Computed values

r2SCAN predicts that AgCu2InS4 (I-42m) has a bulk modulus B_0 of 75 GPa.